DFT results

ordered CdSn$_{0.5}$Ge$_{0.5}$As$_{2}$ in C2
functional: DFT (PBEsol)
energy relative to the composition-weighted average of CdSnAs$_{2}$ and CdGeAs$_{2}$ in their I-42d forms: 2.924 meV/atom

ordered CdSn$_{0.75}$Ge$_{0.25}$As$_{2}$ in C2
functional: vdW-DF-cx
remark: doubtful: it includes the strain energy of another functional's geometry
energy relative to the composition-weighted average of CdSnAs$_{2}$ and CdGeAs$_{2}$ in their I-42d forms: 3.647 meV/atom